First-principles data

| Crystal | Space group | Method | Remark | Cell volume per atom [Å³ per atom] |
|---|---|---|---|---|
| CaY2Au3 | P4/mmm | DFT (r2SCAN) | - | 23.3 |
| CuAgLa | C2/m, No. 12 | DFT-PBEsol | - | 21.1 |
| LuLiS$_{2}$ | I4$_{1}$/amd, No. 141 | DFT (r2SCAN) | - | 19.5 |
| Ni$_{3}$PtMn$_{2}$ | P2/m, No. 10 | DFT-PBEsol | doubtful: it relaxed to a cell whose proportions differ from the given one's by over 8% | 12.0 |
| VTi$_{3}$B$_{4}$ | Cm, No. 8 | DFT-PBEsol | doubtful: it relaxed to a cell whose proportions differ from the given one's by over 8% | 10.0 |
| Al6As5Se | C2/m | DFT (r2SCAN) | - | 18.4 |
| CsPbTlBr6 | P312 | SevenNet-0 (machine-learned potential) | - | 45.5 |
| Na$_{2}$MgSiSe$_{4}$ | Fmm2, No. 42 | SevenNet-l3i5+D3(BJ) (machine-learned potential) | - | 26.9 |